We ran DFT-HSE06 on ZnBi2F8 (C2/m) and found that its unit-cell parameter a is 9.917 Å, its cell parameter along the b axis is 7.308 Å, its lattice parameter c is 4.812 Å, its ρ is 6.466 g/cm³, its average nearest-neighbor distance ⟨d_NN⟩ is 2.082 Å and its lattice angle β of the conventional cell is 110.7 deg.
We ran DFT-PBEsol on Ga_{Co} in χ-WCo3 (x_Ga = 5.56%) and found that its unit-cell parameter a is 5.073 Å, its lattice parameter c is 4.066 Å, its average nearest-neighbor distance at the 12-coordinate dopant site is 2.551 Å and its change in average atomic volume is 1.314 %.